Simulation summary

At the PBEsol on r²SCAN geometries level, vacancy-mediated migration of beryllium in titanium disilicide (TiSi2) (space group Fddd) (on the Si sublattice, in a pair with one Si vacancy, cell setting with a < b < c) (remark: not checked against measurements; activation energies built on it missed their lab check) shows a migration barrier in all three dimensions of 0.69 eV and a maximum saddle-point energy of the dopant-moving jumps, with the lowest dopant–vacancy pair as zero of 0.69 eV.